Simulation summary

When Cs3HoNb2O8 (space group P-3m1) is calculated with r2SCAN shifted to the HSE06 gap, the ordinary refractive index at 589 nm is 1.82 and the RI at 589 nm (along c) is 1.85.
We ran r2SCAN shifted to the HSE06 gap on monoclinic CsLa(NH2)4 (space group Cc) and found that its refractive index n at 43° from [100] (λ = 589 nm) is 1.68, its principal index of refraction at λ = 589 nm with vibration direction 20° from c is 1.70 and its index of refraction for b-polarized light (589 nm) is 1.72.
We ran r2SCAN shifted to the HSE06 gap on orthorhombic Dy4O4Se3 (space group Amm2) and found that its refractive index for 589 nm light polarised parallel to the a-axis is 4.96, its index of refraction for b-polarized light (589 nm) is 2.41 and its RI at 589 nm (along c) is 2.28.
We ran r2SCAN shifted to the HSE06 gap on rhombohedral Sr(PF6)Cl (space group R3m) and found that its ordinary refractive index at 589 nm is 1.49 and its RI at 589 nm (along c) is 1.46.